Calculated properties

tetragonal GaFeSr<sub>2</sub>AsO<sub>3</sub> (space group P4/nmm, No. 129) | r2SCAN | theoretical density: 5.73 g/cc | E<sub>compound</sub> − E<sub>competing</sub> phases: -7 meV per atom | energy of cohesion: 4.87 eV per atom | DOS at the Fermi level: 0.05 per eV per atom
monoclinic Mg<sub>2</sub>Si<sub>2</sub>As<sub>3</sub>P (space group C2, No. 5) | r2SCAN | magnetic moment per atom: 0.00 μB per atom
orthorhombic Ni<sub>2</sub>CuCa<sub>3</sub>N<sub>3</sub> (space group Cccm, No. 66), double counting: fixed, bands: r2scan, kelvin: 600 | r2SCAN+DMFT at 600 K with a fixed double counting, paramagnetic | DMFT bandgap E<sub>g</sub> in the PM phase: 0.0 eV | largest long-lived local moment of the paramagnet along a single axis from dynamical mean-field theory: 0.47 μB | largest DMFT instantaneous local moment m<sub>inst</sub> along the spin quantisation axis: 1.06 μB
MnFeC (space group P63mc) | PBEsol | heat of formation: 0.00 eV per atom
rhombohedral AlMn<sub>4</sub>WNbSi (space group R3m, No. 160) | r2SCAN+rVV10 | magnetic moment per atom: 0.25 μB per atom
hexagonal Bi<sub>3</sub>LaO<sub>6</sub> (space group P6/m, No. 175) | r2SCAN+rVV10 | V/N: 18.2 Å³ per atom
ScMn7Co16Si8 (space group Fm-3m) | r2SCAN | V/N: 11.1 Å³ per atom
triclinic LiLa<sub>2</sub>V<sub>3</sub>O<sub>12</sub>C<sub>2</sub> (space group P-1, No. 2) | HSE06 | computed E<sub>g</sub>: 2.03 eV
monoclinic PtNi<sub>2</sub>CuO<sub>5</sub> (space group C2/m, No. 12) | r2SCAN+U | heat of formation: -0.94 eV per atom
Mg5Ni2O8 (space group Immm) | r2SCAN+U | theoretical density: 4.23 g/cc | E<sub>compound</sub> − E<sub>competing</sub> phases: 3 meV per atom
tetragonal ScSi<sub>3</sub> (space group I4/mmm, No. 139) | r2SCAN | heat of formation: -0.27 eV per atom
monoclinic SnBe<sub>2</sub>Ag<sub>2</sub>S<sub>5</sub> (space group Pc, No. 7) | r2SCAN+rVV10 | V/N: 19.4 Å³ per atom
triclinic NiCu<sub>3</sub>O<sub>5</sub> (space group P-1, No. 2) | r2SCAN+U | heat of formation: -0.77 eV per atom
rhombohedral Bi2Se3 (space group R-3m) | G₀W₀@HSE06 with spin-orbit coupling | signed inversion gap at the G0W0 level (negative when bands are inverted): 0.24 eV | G0W0 class margin: 0.24 eV
orthorhombic Ba<sub>2</sub>Sr<sub>2</sub>CaB<sub>3</sub>O<sub>9</sub>Cl (space group C222<sub>1</sub>, No. 20) | r2SCAN | theoretical density: 4.27 g/cc | E<sub>compound</sub> − E<sub>competing</sub> phases: 28 meV per atom | energy of cohesion: 6.13 eV per atom
tetragonal WRu<sub>2</sub>O<sub>6</sub>(110) surface (space group P-42<sub>1</sub>m, No. 113) | r2SCAN | workfunction: 5.91 eV